According to PW6B95-D3(BJ)//ωB97X-D3(BJ), the gas-phase ligand exchange SiHCl3 + Al(N(CH3)2)3 → SiHCl2N(CH3)2 + Al(N(CH3)2)2Cl (remark: not checked against measurements) has an enthalpy change of the reaction at 298 K of -65.3 kJ/mol.
At the HSE06 on r²SCAN geometries level, a Zn atom (neighbours O at 2.00, 2.02, 2.03, 2.10 and 2.29 Å; H at 1.79 Å; nearest metal Ga at 2.87 Å; 1.79 Å from the defect) at interstitial H (charge 0; as H on metal; nearest metals Zn at 1.8 Å, Ga at 2.8 Å, Zn at 2.9 Å, Zn at 3.0 Å and Zn at 3.2 Å) in amorphous InGaZnO_x (In/Ga/Zn molar ratio 1/3/6) (remark: a learned potential made the glass; the structure isn't a minimum in HSE06; the isotropic part lacks core polarization; this form is never the stable one in HSE06) shows an isotropic ⁶⁷Zn hyperfine coupling constant of -7.7 MHz, a principal value of A(⁶⁷Zn) with the smallest magnitude of 14.1 MHz, an intermediate-magnitude principal value of the ⁶⁷Zn hyperfine tensor of -15.5 MHz and a largest-magnitude ⁶⁷Zn A-tensor principal component of -21.6 MHz.
At the HSE06 level, a pair made of a chlorine atom occupying a carbon lattice site and a silicon vacancy (Cl_C–V_Si) in 4H-SiC (4H polytype, charge 0, spin 1/2, on the hexagonal site of C and the quasi-cubic site of Si, about C1 symmetry, nucleus: Si with 4 C at 1.83 to 1.90 Å, 1.83 Å from the atom with the most spin) (remark: the isotropic part lacks core polarization) shows a ²⁹Si a_iso of 33.6 MHz and a b(²⁹Si) (A∥ = a + 2b) of 0.95 MHz.
According to ωB97M-V//r²SCAN+rVV10, the reaction C5H9O2* + H2 → tBuCOOH + H* at a full inhibitor layer of pivalic acid (bound by tBuCOOH + OH* → C5H9O2* + H2O; 3.6 per nm²) on amorphous Al2O3 with 7.2×10¹⁴ OH/cm² (1.11 nm² periodic slab model) (remark: r2SCAN+rVV10 missed its lab check on layers' densities and losses; one patch of a glass that a learned potential made; the slab has a lower form) has a reaction energy with the products still adsorbed, referenced to the separated reactants of 0.71 eV, a reaction energy including product desorption, relative to the separated reactants of 2.17 eV and a by-product desorption energy of 1.46 eV.
According to transition-state theory on rev-vdW-DF2//r²SCAN+rVV10, tetrakis(dimethylamido)titanium adsorbed on a full inhibitor layer of butanethiol (bound by BuSH → C4H9S* + ½ H2; 5.7 per nm²) on bare (0001) face of ruthenium (lateral cell area 1.57 nm², under 10 Pa of gas) (remark: not checked against measurements; with estimated vibrations) has a log10(θ) at adsorption-desorption equilibrium for the intact molecule, 250 °C, reactions ignored of -10.7.
At the PBEsol level, amorphous solid Ru60W15N25 (generated by melt quenching) (remark: a learned potential made the glass) shows a typical W–W nearest-neighbor distance of 3.03 Å, a representative nearest-N distance for W atoms of 2.00 Å, a representative nearest-Ru distance for W atoms of 2.58 Å, a typical N–N nearest-neighbor distance of 2.70 Å, a representative nearest-Ru distance for N atoms of 1.98 Å and a typical Ru–Ru nearest-neighbor distance of 2.55 Å.
According to HSE06 on r²SCAN geometries, an O atom (bonded to 1 In, 2 Ga and 1 Zn; 2.91 Å from the defect) at interstitial H (charge -1; as a hydroxyl; nearest metals Ga at 2.4 Å, Zn at 2.6 Å, Zn at 2.6 Å, In at 2.8 Å and Ga at 2.9 Å) in amorphous InGaZnO_x (In/Ga/Zn molar ratio 2/2/1) (remark: such values missed their lab check; a learned potential made the glass; it may ionize in a larger cell; metals trap two of the electrons, and in HSE06 such forms are almost never as stable as charge +1) has a NQCC C_Q for ¹⁷O of 2.99 MHz.
At the ωB97M-V//ωB97X-D3(BJ) level, the gas-phase dissociation Hf(OMe)4(NCMe)⁺ → Hf(OMe)3(NCMe)⁺ + OCH3 (NCMe: acetonitrile) (remark: not checked against measurements) shows a fragmentation energy at 0 K of 0.94 eV.
According to PBEsol on r²SCAN+rVV10 geometries, Gd_Hf at the 180° domain wall on (100) in polar orthorhombic HfO2 (space group Pca2_1) (with the tetragonal pattern reversed and the polar layers in register, charge -1, defect at (0, 0, 0) of the non-polar parent's cell, one defect per 51 Å² of wall) (remark: not checked against measurements; uncorrected for its images' field, which can attract the wall) has a domain-wall binding energy of the defect (positive = bound) of 0.191 eV and an abs(E_domain 1 − E_domain 2) of the defect of 0.003 eV.
According to transition-state theory with Eckart tunneling on PW6B95-D3(BJ)//ωB97X-D3(BJ), the gas-phase abstraction Ru(CH2CHCHCH2)(PhEt) + CH3 → Ru(cyclo[C(CHCH3)CHCHCHCHCH])(CH2CHCHCH2) + CH4 (PhEt: ethylbenzene) (remark: not checked against measurements) has a log₁₀[k_∞(100 °C)/(cm³ molec⁻¹ s⁻¹)] of -16.6, a log₁₀[k_∞(200 °C)/(cm³ molec⁻¹ s⁻¹)] of -16.0, a log₁₀[k_∞(300 °C)/(cm³ molec⁻¹ s⁻¹)] of -15.5 and a log₁₀[k_∞(400 °C)/(cm³ molec⁻¹ s⁻¹)] of -15.1.
According to HSE06-D3//r²SCAN+rVV10, Hf(MeCp)2Me(OMe) adsorbed on hydroxylated anatase TiO2(001), with 4.7 terminal OH per nm² (coverage 0.39 per nm², intact) (remark: not checked against measurements; the real surface's reconstruction is left out) has an E_ads (negative for stable adsorption) of -1.41 eV.
According to rev-vdW-DF2, the band of the antisymmetric Hf-O stretch of O bonded to three Hf (mixed with the skeletal bend at Hf bonded to seven O; one mode per cell) at the reacting site after the step HfCl4 → HfCl3* + Cl* on bare monoclinic HfO2(-111) (1.3 nm² cell) (remark: the product may have lower forms) has a ⟨d⟩ of the stretching bonds of 1.961 Å.
According to DD-r²SCAN, a calcium–fluorine divacancy (V_Ca–V_F) in cubic CaF2 (ground-state configuration in each charge state) (remark: the supercell may bias an open shell's anisotropy; not checked against measurements) has a min eig(P_ij), elastic dipole tensor, q = -2, E_F − E_VBM = 0 (positive for expansion) of 10.2 eV, a P_2 (principal elastic dipole components ordered P_1 ≤ P_2 ≤ P_3, positive = expansive), q = -2, E_F = E_VBM of 10.8 eV and a maximum principal elastic dipole, charge -2, E_F − E_VBM = 0 (positive for expansion) of 10.8 eV.
According to r2SCAN, an O atom (bonded to 3 In; 2.86 Å from the defect) at interstitial H (charge -1; as H on metal; nearest metals In at 1.8 Å, In at 2.0 Å, In at 2.8 Å, In at 3.2 Å and In at 3.3 Å) in In2O3 with an amorphous structure (remark: such values missed their lab check; a learned potential made the glass; usually not the lowest form at this charge; the sign means little, as η is near 1) has a NQCC C_Q for ¹⁷O of 5.83 MHz and a quadrupole asymmetry parameter η of 0.90.
At the transition-state theory on rev-vdW-DF2//r²SCAN+rVV10 level, the etch step (*O)SiF3 + HCl(g) → *OH + SiClF3(g) (HCl breaking the last Si-O back bond; once the site has reacted with 1 HF) on a-SiO2 with 4.1 F atoms/nm² (at the silicon atom originally bound to fluorine at 1.56, 1.57 and 1.57 Å and to oxygen at 1.61 Å, with the 1.61 Å bond being cleaved, 1.45 nm² slab model) (remark: r2SCAN+rVV10 missed its lab check on barriers; one patch of a glass that a learned potential made; one site of one small amorphous model; the surface is metastable, as it has a lower form) shows a log10 of the forward rate per vacant site (s⁻¹) from the gas at a reactant partial pressure of 1 Torr and 25 °C of -15.6, a log10 of the forward rate per vacant site (s⁻¹) from the gas at a reactant partial pressure of 1 Torr and 250 °C of -7.9, a log10 of the forward rate per vacant site (s⁻¹) from the gas at a reactant partial pressure of 1 Torr and 600 °C of -3.7 and a log10 of the rate constant in s⁻¹ for reaction from the adsorbed state at 25 °C of -8.7.
According to CCSD(T)//ωB97X-D3(BJ), the reaction VOCl(g) → VO(g) + Cl(g) (remark: not checked against measurements; some of this molecule's thresholds have a large triples correction) has a bond dissociation energy D_0 of 4.45 eV.
According to r²SCAN+rVV10, the reaction GaCl(g) → GaCl* (adsorption of a growth species) on clean InP(110) (1.47 nm² cell) has a shortest bond from the adsorbed Ga to the surface's P of 2.49 Å, a shortest bond from the adsorbed Ga to the surface's In of 2.91 Å and a shortest bond from the adsorbed Cl to the surface's In of 2.65 Å.
At the r²SCAN+rVV10 level, a wurtzite AlN (0001) slab model (space group P63mc, 4 cation layers, no substrate) (2×2 surface unit cell (33 Å²) with 3 each of OH⁻ and H⁺ adsorbed on the positive and negative sides, respectively) (remark: not checked against measurements) shows a mean cation–anion bond length in cation layer 1 (numbered from the positively polarized face) of 1.967 Å, a mean cation–anion bond length in cation layer 2 (numbered from the positively polarized face) of 1.867 Å, a mean cation–anion bond length in cation layer 3 (numbered from the positively polarized face) of 1.891 Å and a mean cation–anion bond length in cation layer 4 (numbered from the positively polarized face) of 1.876 Å.
According to transition-state theory on rev-vdW-DF2//r²SCAN+rVV10, RuO4 adsorbed on a full inhibitor layer of HCOOH (bound by HCOOH → CHO2* + ½ H2; 6.7 per nm²) on bare (111) face of copper (1.48 nm² periodic slab model) (remark: not checked against measurements; the inhibitors move aside, over an unknown barrier; with estimated vibrations) has an Arrhenius activation energy for molecular desorption (250 °C) of 0.89 eV, a log10[k_des,mol (s⁻¹)] at 150 °C of 6.4, a log10[k_des,mol (s⁻¹)] at 250 °C of 8.4 and a log10[k_des,mol (s⁻¹)] at 350 °C of 9.8.
According to transition-state theory on PBE0-D3(BJ), the gas-phase reaction SiH4 + H2O → SiH3(OH) + H2 (remark: not checked against measurements; the barrier from the reactants' complex may be much higher) has a common logarithm of the pseudo-unimolecular rate constant in s⁻¹ at 200 °C with the co-reactant at 100 Pa of -12.1, a common logarithm of the pseudo-unimolecular rate constant in s⁻¹ at 300 °C with the co-reactant at 100 Pa of -9.3 and a common logarithm of the pseudo-unimolecular rate constant in s⁻¹ at 400 °C with the co-reactant at 100 Pa of -7.3.
According to LAK on r²SCAN geometries, an O atom (bonded to 1 In, 1 Ga and 2 Zn; 3.17 Å from the defect) at an O vacancy (charge +2; the missing O was bonded to 2 In, 1 Ga and 1 Zn; nearest metals Zn at 2.2 Å, In at 2.5 Å, In at 2.6 Å, Ga at 3.0 Å and Ga at 3.3 Å) in amorphous InGaZnO4 of low density (5.53 g/cm³) (remark: such values missed their lab check; a learned potential made the glass; includes a lasting rearrangement of the glass; the sign means little, as η is near 1) has a NQCC C_Q for ¹⁷O of -0.98 MHz.
At the HSE06 level, the magnesium interstitial (Mg_i) in monoclinic ZrO2 (P21/c) (remark: a lower state may be missing; a charge may not be stable; this method missed its lab check on levels) shows a ZPL for capture of a valence-band hole (initial charge state +1) of 4.75 eV, a relaxation energy for hole capture in charge state +1 of 0.93 eV, an average phonon energy for hole capture in charge state +1 of 69 meV, a Huang–Rhys factor S (lower bound, hole capture, q = +1) of 13.4, a classical barrier for nonradiative hole capture in charge state +1 of 3.93 eV and a luminescence band maximum for radiative capture of a hole by the defect with charge +1 of 3.82 eV.
At the r²SCAN ΔSCF level, the O atom (of those within 4 Å) whose 1s level changes most at an O vacancy holding one H (charge -1; with two electrons trapped on metals) in amorphous InGaZnO_x (In/Ga/Zn molar ratio 2/1/1) (remark: not checked against measurements; a learned potential made the glass; most sites may ionize in a larger cell; some sites aren't minima in HSE06; some sites include a lasting rearrangement of the glass; most sites are probably less stable than at charge +1) shows a dispersion (1 s.d.) of oxygen 1s core-level shifts among 17 sites of 0.49 eV.
According to PBE0-D3(BJ)//ωB97X-D3(BJ), the gas-phase dissociative electron attachment e⁻ + BEtCl2 → BEtCl + Cl⁻ (remark: not checked against measurements) has a thermodynamic threshold (T = 0 K) of 1.63 eV.